{"formula": "orthorhombic antipolar polymorph of HfO2 with Pbca symmetry", "case": "epitaxial constraint: polar phase (011), biaxial strain +1%, orientation chosen by lowest energy for this phase", "xc": "HSE06 on r2SCAN+rVV10 geometries", "remark": "not checked against measurements", "calculated band gap Eg [eV]": 6.00}